{"formula": "Li2CuAs", "sg": "Fm-3m", "xc": "PW91", "volume [A^3/atom]": 14}